| compound | space group | system | functional | remark | result |
|---|---|---|---|---|---|
| hydroxylated monoclinic HfO2(-111), with 2.3 terminal OH and 2.3 bridging OH per nm² | - | O atom (bonded to C) of intact adsorbed Mo(CO)6, coverage 0.76 per nm² | HSE06 ΔSCF on r²SCAN+rVV10 geometries | its lab check passed, but had no case like this; a bond of the surface opens | O 1s XPS binding energy referred to the vacuum level of the surface before adsorption and calibrated to a single measured peak 538.03 eV; ΔBE(O 1s) vs. the substrate peak 2.83 eV |
| alpha-GeTe | R3m | Sr on Ge's site, with the pure elements as reservoirs | HSE06 | not checked against measurements | formation energy for E_F in the middle of the band gap -2.88 eV; thermodynamically stable charge state at E_F = E_VBM + E_g/2 0.00 e; formation energy in the 0 charge state with the Fermi level at the valence band maximum -2.88 eV |